Fe5BeB2 in I4/mcm, (102) surface by r2SCAN → specific surface energy 2.71 J m⁻²
manganese iron indium oxide MnFe$_{3}$In$_{4}$O$_{12}$ in Pmmn, No. 59 by r2SCAN+U → formation energy -1.86 eV atom⁻¹
silver titanium niobium oxide AgTiNbO$_{5}$ in C2/m, No. 12 by PET-MAD, harmonic, on a structure that the potential relaxed and DFT didn't → minimum optical mode frequency at Γ from a machine-learning force field (MLFF, imaginary modes negative) 40 1/cm, MLIP highest zone-center phonon frequency without the non-analytical correction 855 1/cm, lowest phonon frequency at cell-doubling wavevectors from a machine-learning potential (negative if imaginary) 16 1/cm, largest imaginary phonon frequency from a machine-learning potential (given as negative, 0 if none) 0 1/cm, upper limit of the phonon spectrum predicted by an ML potential 856 1/cm, average phonon frequency from a machine-learning interatomic potential 338 1/cm
cobalt manganese oxide CoMn$_{2}$O$_{5}$ in P2$_{1}$, No. 4 by r2SCAN+U → V/N 10.2 Å³ per atom